Simulation summary

compound; symmetry; case; method; remark; result; observed
InBP2; P-4m2; aluminum-on-boron substitution (Al(B)), 1 in every 8 substituted; optB88-vdW; doubtful: it includes the strain energy of another functional's geometry; energy of substitution -2.1 eV; -
CdHgSSe; P3m1; -; DFT-PBEsol; -; average volume per atom 27 Å³ per atom; -
4H-SiC; P63mc; (10-10) surface, 5.3 Å film, hydrogen-capped; PBE0@PBE; -; calculated band gap E_g 4.9 eV; bulk SiC (4H, P63mc): band gap = 3.2 eV (indirect)
Sn3Si3N8; P-6; neutral nitrogen vacancy (V(N)) (next to 1 Si), relative to the pure elements, supercell of 28 atoms; MACE-MPA-0 (machine-learned potential); doubtful: the cell's symmetry or starting geometry may have kept it from a lower structure; energy of formation 0.8 eV; -
Ga2Al2SiGeO10; P1; -; DFT-r2SCAN; -; formation energy per atom -2.6 eV per atom; -
willemite-II Si3N4; I-43d; neutral nitrogen vacancy (V(N)), simulation box of 28 atoms; r2SCAN+rVV10; -; "net spin magnetic moment per cell 1 Bohr magnetons; largest on-site spin moment 0.102 Bohr magnetons"; -
CdHgZn2S4; P3m1; -; vdW-DF-cx; -; electron band mass 0.10 m0; -
Ti2TaNbRu8Al4; I4/mmm; -; SCAN; doubtful: it includes the strain energy of another functional's geometry; mixing energy relative to TiTaRu4Al2 and TiNbRu4Al2 in the P4/mmm structure -0.015 meV per atom; -
RhCd2; P4/mmm; Pd substituting for Rh, under -0.8% of biaxial strain in the (001) plane, 25% Pd; DFT-PBE; -; electronic density of states near the Fermi level (within about 0.4 eV) 0.316 states/eV per atom; -
CoNiCu; P3m1; (11-20) slab, 3.8 Å slab; PET-OMat-S (machine-learned potential); -; surface energy per unit area 2.2 J/m²; -
LuLaTe6; Amm2; -; PBE+D3(BJ); -; average volume per atom 30 Å³ per atom; -
VGaO3; R-3; -; DFT-PBEsol; -; calculated band gap E_g 0.0 eV; -